Simulation summary

crystal; symmetry; functional; density of states within about 0.2 eV of the Fermi level [states/eV per atom]
SnCu; R-3m; DFT (LDA); 0.354